Computed values

compound  system  method  remark  ΔEB(O 1s, initial state) with respect to the pristine-film O average [eV]  initial-state contribution to the O 1s binding energy shift, referenced to the same atom with no defect present [eV]
InGaZnO4 (amorphous)  O atom (bonded to 2 In and 1 Zn; 3.01 Å from the defect) at an O vacancy (charge +2; the missing O was bonded to 1 In, 1 Ga and 1 Zn; nearest metals In at 2.1 Å, Ga at 2.3 Å, Zn at 2.4 Å, In at 3.0 Å and In at 3.4 Å)  DFT-r2SCAN  not checked against measurements; a learned potential made the glass; without the cell's charged background, about 0.2 eV higher per unit of positive charge; with the core hole its sign may differ  -0.19  0.36